Formula  Space group  Case  Method  Mean distance to the nearest neighbour [Å]  Mean distance from the Ge site to its 6 nearest neighbours [Å]
Ge3Bi6SbAs2  No. 12  on the lattice of Sn3Bi6SbAs2  r2SCAN meta-GGA  3.058  3.077